Simulation summary

compound & space group & case & method & remark & density of states within about 0.4 eV of the Fermi level [states/eV per atom] \\
\hline
Ag4Zn5 & I4/mmm & Au substituting for Zn (next to 4 Ag and 8 Zn), 1 in 15 & AM05 & doubtful & 0.252 \\
zirconium disilicide & No. 15 & Pt atom occupying a Si lattice site (Pt_Si) (next to 4 Si and 4 Zr), 1 out of 20 & GGA-PBEsol & - & 0.268 \\